Simulation summary

Formula; Case; Method; Remark; Result
hydrolytic cleavage of the silicon–nitrogen bond of the SiCN model compound Si(NH2)3-NHCH3 facilitated by aqueous H3PO4; 3 additional explicit water molecules, 1 M etchant, associative mechanism; ωB97M-V/C-PCM//B3LYP-D4; "this method missed its lab check; probably overstates the barrier, as another protonated group would leave first; another path, with a much lower barrier, may be taken instead; ωB97M-V's Si-N barriers are far below those from measured etch rates"; "Gibbs energy of activation at 25 °C taken as the largest increase from the reactants or any preceding minimum 37.9 kJ/mol; base-10 logarithm of the per-bond Eyring rate in s⁻¹ at 25 °C and an etchant concentration of 1 mol L⁻¹ 6.1"
In–N bond cleavage in In(OH)F(H2O)-NHIn(OH)2(H2O) (a cluster model of InN) by HF2⁻ in aqueous solution; with 3 extra explicit water molecules and 1 M etchant, route where the new group first attaches to the metal; PBE0-D3(BJ)/SMD//B3LYP-D4; "this method missed its lab check; the metal has fewer neighbors than in many solids, so may react far more easily than its film; the metal may hold too few waters; ωB97M-V's barriers on metals are below measured ones; forms with a further bridge, which can be much lower, were left out"; "Gibbs energy of activation at 25 °C taken as the largest increase from the reactants or any preceding minimum 70.0 kJ/mol; base-10 logarithm of the per-bond Eyring rate in s⁻¹ at 25 °C and an etchant concentration of 1 mol L⁻¹ 0.5"
aqueous cleavage of the Zn-O bond of Zn(OH)(H2O)2-OZn(OH)(H2O)2 (a cluster model of an oxide of In, Ga, Zn or Sn, such as IGZO or ITO) by HF with H3O⁺; 3 additional explicit water molecules, 1 M preassociated etchant, incoming ligand binds to the metal first; ωB97M-V/C-PCM//B3LYP-D4; "this method missed its lab check; the metal has fewer neighbors than in many solids, so may react far more easily than its film; the metal may hold too few waters; ωB97M-V's barriers on metals are below measured ones; forms with a further bridge, which can be much lower, were left out"; "Gibbs energy of activation at 25 °C taken as the largest increase from the reactants or any preceding minimum 19.4 kJ/mol; log10 of the per-bond transition state theory rate in s⁻¹ at 25 °C with 1 M preformed etchant complex 9.4"
F⁻-induced Ge-Ge bond breaking in GeF3-GeH3 (a germanium cluster model) in water; associative alternative to the lowest reaction path identified, at 1 M etchant with 3 more explicit waters; ωB97M-V/SMD//B3LYP-D4; "this method missed its lab check; rough, as a constrained structure stands in for a saddle; ωB97M-V's barriers for Ge and SiGe are far above those from measured etch rates"; Gibbs energy of activation at 25 °C taken as the largest increase from the reactants or any preceding minimum 146.7 kJ/mol